Computed values

| formula | method | specific interfacial energy [J m-2] |
|---|---|---|
| TiIr/β-Ga2O3(010) metal-semiconductor junction | r2SCAN | -1.32 |
| Au3Cu/GaAs(110) metal-semiconductor junction | r2SCAN | 0.70 |
| HfRu on ZnO(0001) | r2SCAN | -1.71 |
| ZrNi2Ga/BP(001) metal-semiconductor junction | r2SCAN | 0.65 |
| Pt2Ge/H-terminated diamond(100) metal-semiconductor junction | r2SCAN | 1.25 |
| SrVO3 on diamond(111) | r2SCAN | 2.22 |
| ScH2/GaN(000-1) metal-semiconductor junction | r2SCAN | -0.74 |
| YPt3 on Ge(110) | r2SCAN | 0.11 |
| YB12 on Si(110) | r2SCAN | 1.25 |
| LaPd3/InGaP2(110) metal-semiconductor junction | r2SCAN | -0.15 |
| YGe/AlP(001) metal-semiconductor junction | r2SCAN | -0.08 |
| Ca2In on Ge(110) | r2SCAN | -0.20 |
| V3Si/Si(100) metal-semiconductor junction, with interfacial As | r2SCAN | 1.10 |
| Ni2In3/InP(100) metal-semiconductor junction | r2SCAN | 0.82 |
| CaSi/4H-SiC(000-1) metal-semiconductor junction | r2SCAN | 1.87 |
| Y3Ge5 on GaN(000-1) | r2SCAN | 0.50 |